Calculated properties

Compound  Symmetry  Case  Method  Remark  Result  measured
Mg2Sc3MnS8  R-3m  at 1 GPa  r²SCAN  -  density of states within about 0.4 eV of the Fermi energy 0.141 states/eV per atom; degree of spin polarisation around E_F 99.96 %; highest spin magnetic moment among all atomic sites 3.740 Bohr magnetons  -
Cd3Zn2STe4  No. 8  at p = 3 GPa  DD-RSH-CAM  -  computed E_g 2.0 eV  -
Nb2Ti3V4  No. 164  (0001)-plane biaxial strain: +1%  AM05  -  density of states within about 0.2 eV of the Fermi energy 1.198 states/eV per atom  -
Ir4ZnGa3  No. 166  -  r²SCAN  -  crystal density 15.80 g/cc; avg. NN distance r_NN 2.587 angstrom; a-axis length 4.263 angstrom; unit-cell edge length c 20.90 angstrom; mean distance between the Ir site and its first-shell neighbors 2.716 angstrom  -
Nb2Ti3Mo4  P-3m1  -  HSE06  -  atomic volume 16 Å^3/atom  -
C6H12N2PdS4  No. 2  (100)-plane biaxial strain: -3%  rVV10  -  atomic volume 11 Å^3/atom  -
silicon dioxide (SiO2)  No. 182  under uniaxial strain of -2% in the [1-100] direction  r²SCAN  -  computed E_g 6.2 eV  unstrained SiO2 (α-quartz, P3121): band gap = 8.9 eV
MgAgP  No. 129  -  PET-OMat-S (machine-learned potential)  without LO-TO splitting  top zone-centre optical mode 323 1/cm  -
W4Ge3Si5  No. 8  (010)-plane biaxial strain: +3.6%  LAK  -  density of states within about 0.4 eV of the Fermi energy 0.151 states/eV per atom; elastic strain energy 55.52 meV atom⁻¹; average in-plane stress (σ_xx + σ_yy)/2 (tensile > 0) 15.99 GPa  -
C4H4N8O2  No. 14  at p = 1.5 GPa  PET-OMAD-S+D3(BJ) (machine-learned potential)  -  min. optical phonon freq. at Γ (imag. as negative) 58.20 1/cm  -
Na2GaBO4  No. 82  -  PBEsol  -  elastic stiffness constant C13 85.18 GPa; elastic stiffness constant C33 101.9 GPa; elastic stiffness constant C44 76.86 GPa; isotropic Poisson ratio (VRH) 0.294; isotropic aggregate V_P 6.725 km s⁻¹; transverse elastic wave velocity in the polycrystal 3.631 km s⁻¹  -
Sn3SeTe2  No. 156  P3m1 atomic arrangement with 33% mixed pairs  SOGGA  -  atomic volume 29 Å^3/atom  -
Ir2ZnGa  No. 225  -  HSE06  -  E_form -0.5 eV atom⁻¹  -
BaSm2Se3  No. 164  -  r²SCAN  -  density of states within about 0.2 eV of the Fermi energy 1.593 states/eV per atom; degree of spin polarisation around E_F 92.87 %; highest spin magnetic moment among all atomic sites 5.747 Bohr magnetons  -
Fe2Co3PdNi2  No. 65  -  r²SCAN  -  atomic volume 12 Å^3/atom  -
WSeTe  No. 1  -  r²SCAN+D3(BJ)  -  E_form -0.3 eV atom⁻¹  -